trigonal Ba3Zr2TiO9 (P-3m1, no. 164)
functional: r2SCAN meta-GGA
electron band mass: 0.80 m_e